Q: What does vdW-DF3-opt2 give for the (100) surface of Ta3W2Mo (P2/m) (11.2 Å film) (remark: doubtful: it includes the strain energy of another functional's geometry)?
A: The surface energy is 3.52 J m-2.

Q: What does r2SCAN+rVV10 give for the L12 trinickel silicide (311) surface (7.3 Å thick film)?
A: The surface energy is 2.87 J m-2.

Task: estimate the BEEF-vdW result for the (001) surface of EuGa (C2/m) (5.2 Å film) (remark: doubtful: it includes the strain energy of another functional's geometry).
Answer: surface energy 0.62 J m-2

Q: What does PET-OMat-S+D3(BJ) (machine-learned potential) give for the tetragonal double perovskite strontium zinc tungstate (100) surface (11.1 Å thick film)?
A: The surface energy is 1.36 J m-2.

Q: What does HSE06 give for the Mg7InSn2 (100) surface (I4/mmm) (4.8 Å thick film) (remark: doubtful: it includes the strain energy of another functional's geometry)?
A: The surface energy is 0.62 J m-2.

Task: estimate the PBEsol result for the (010) surface of Ca2Ir2InSn3 (Cm) (10.8 Å film).
Answer: surface energy 1.22 J m-2

Task: estimate the PBEsol+SOC result for the (100) surface plane of UNCl (uranium nitride chloride) (P4/nmm) (7.6 Å thick film).
Answer: surface energy 0.98 J m-2

Q: What does PBEsol give for the ordered InAs0.4Sb0.6 (110) surface (C2/m) (7.8 Å thick film) (remark: doubtful: the cells may differ in a second way, such as a distortion that only some of them made, so their differences needn't come from the stated change)?
A: The surface energy is 0.39 J m-2.

Q: What does MACE-MPA-0 (machine-learned potential) give for the Ba4BiI5 (100) surface (Immm) (10.3 Å thick film)?
A: The surface energy is 0.28 J m-2.

Q: What does r2SCAN give for the Cd3SSeTe (010) surface (Cc) (3.8 Å thick film)?
A: The surface energy is 0.26 J m-2.

Q: What does PBEsol give for the Y2Rh2In (010) surface (Immm) (8.7 Å thick film)?
A: The surface energy is 1.62 J m-2.

Q: What does r2SCAN+SOC give for the Sc2InSe (11-20) surface (P63/mmc) (9.1 Å thick film) (remark: doubtful: it includes the strain energy of another functional's geometry)?
A: The surface energy is 0.99 J m-2.

Task: estimate the optB88-vdW result for the Ca3Sn (0001) surface (P63/mmc) (11.1 Å thick film) (remark: doubtful: it includes the strain energy of another functional's geometry).
Answer: surface energy 0.74 J m-2

Task: estimate the LDA result for the WC-type ZrSe (11-20) surface (21.2 Å thick film) (remark: doubtful: it includes the strain energy of another functional's geometry).
Answer: surface energy 1.73 J m-2

Q: What does r2SCAN+rVV10+SOC give for the LaTl5S4 (100) surface (C2/m) (16.6 Å thick film) (remark: doubtful: it includes the strain energy of another functional's geometry)?
A: The surface energy is 0.23 J m-2.

Task: estimate the LDA result for the (11-20) surface of AuInBi (P63mc) (9.0 Å film) (remark: doubtful: it includes the strain energy of another functional's geometry).
Answer: surface energy 0.48 J m-2